Simulation summary

- LiTl2GaF6(111) surface (Fm-3m): DFT (r2SCAN) VBM depth below vacuum 6.23 eV
- TiSi39C40 (Pm), wavelength: 355, thickness: 2000, diameter: 80, bias: 5, gap: G0W0, bands: semilocal: G0W0 from r²SCAN, without spin-orbit coupling calculated photodiode Eg 3.25 eV
- CsRbTlAsTe3 (P2_13): r²SCAN+rVV10 volumetric mass density 5.11 g/cm^3, energy relative to competing phases 18 meV atom⁻¹, cohesive energy per atom 2.75 eV atom⁻¹
- Al5Ge3 (Cmcm): DFT (r2SCAN) magnetic moment per atom 0.00 Bohr magnetons per atom
- wurtzite lithium chloride: r²SCAN, for one domain at 0 K abs(d33) 18.3 pC/N
- Sr4Sb2Se (Pbam), (111) surface: r²SCAN+rVV10 VBM depth below vacuum 2.87 eV
- Y4BrCl3 (P3m1): r²SCAN+rVV10 (remark: the magnetic order is undecided) magnetic moment per atom 0.00 Bohr magnetons per atom
- ZnAl2SiAs4 (I-42m): DD-r²SCANH with spin-orbit coupling calculated bandgap energy 2.03 eV
- ThMgAsN (P3m1): hybrid DFT (HSE06) calculated bandgap energy 1.91 eV
- V13O16 (Cm): DFT (r2SCAN) atomic volume 9.9 Å³/atom
- tristrontium magnesium disilicate (Sr3MgSi2O8) (C2/c), temperature: 300: hybrid DFT (HSE06) κL,c (300 K, BTE, HSE06) 1.69 W/m·K
- BaCaCd2Sn2P4 (R3m), temperature: 600, bands: hse06, carriers: holes, doping: 19: phonons at Γ and the response to a field (r²SCAN) total (electronic + ionic) dielectric constant passed to AMSET 25.4, effective polar optical phonon energy 30 meV
- LiGa6Si (Imm2): perturbation theory (r²SCAN) ε∞ used in AMSET 17.9
- Al3V8(BO3)11 (R32), temperature: 300: DFT (r2SCAN) (remark: without scattering by spins) mean κ_lat at room temperature with no phonon–isotope scattering (r2SCAN phonon BTE) 15.87 W/m·K
- La5CuGeS4 (R3m): DFT (r2SCAN) formation energy -1.98 eV atom⁻¹
- Pb2ThZrO6 (P4bm): hybrid DFT (HSE06) formation energy -2.65 eV atom⁻¹